Computed values

DD-r2SCAN gives the V_{O} defect in β-Ga2O3 (space group C2/m) (O sublattice position coordinated by 3 Ga atoms, mean separation 1.91 Å, total spin magnetization 1 μB (charge state +1), 0 μB (charge state 0), metastable state of the 0 defect) (remark: one charge is never the lowest (negative U)) a mass-weighted displacement ΔQ between the charge states (+1/0) of 3.94 amu^½ Å and a largest displacement of an atom between the charge states (+1/0) of 0.32 Å.
ωB97M(2)//PBE0-D3(BJ) predicts that gaseous Fe(triaz)3 (triaz: 1,3-diisopropyltriazenido) (remark: a ground state's spin is unsure) has an energy of the sextet relative to the doublet of 95.2 kJ/mol and an energy of the quartet relative to the doublet of 96.5 kJ/mol.